Compound; Symmetry; Functional; Result
As1 Ba1 Ca1 Cl1; R3m, rhombohedral; r²SCAN+rVV10; "energy above hull 60 meV/atom; cohesive energy 4.16 eV/atom; density 3.85 g/cm³"
N5 Na5 V2; C2/m, monoclinic; r2SCAN meta-GGA; mean electron mass 3.60 m_e
Cu4 In6 Y1; I-42m, tetragonal; r2SCAN meta-GGA; "mean Bader basin volume (Y) 18.0 Å³; mean Bader basin volume (Cu) 14.9 Å³; mean Bader basin volume (In) 23.8 Å³"
H4 La1 N12 P6; Aem2, orthorhombic; r2SCAN meta-GGA; "other spins edge below the valence band top 4.22 eV; other spins edge above the conduction band bottom 0.21 eV"